DFT results

* BaTe [Pm-3m]: WC calculated band gap 0.6 eV
* ordered Mg₀.₅Zn₀.₅O [P-3m1], +1% strain along the [0001] axis, no transverse cell relaxation: DD-r²SCANH calculated band gap 4.7 eV; vs observed: Mg0.5Zn0.5O (alloy): band gap = 4.5 eV (film)
* Se7 Si2 Y2 [C2/m]: GGA-PBEsol calculated band gap 0.3 eV
* Cu1 Ir1 V1 W1 [Pmmm]: vdW-DF-cx calculated band gap 0.0 eV
* zinc-blende BeSe, [001], [110] shear strain component = +3%: DD-RSH-CAM calculated band gap 3.8 eV; vs observed: unstrained BeSe (F-43m): band gap = 4.2 eV
* Al1 As2 In3 N2 [Cm]: HSE calculated band gap 0.0 eV
* Ge1 K1 Sb1 [P6₃mc]: r²SCAN-L calculated band gap 0.5 eV
* Mg1 Rh2 Ta1 [P4/mmm], at the lattice parameters of MgWRh₂: HSE calculated band gap 0.0 eV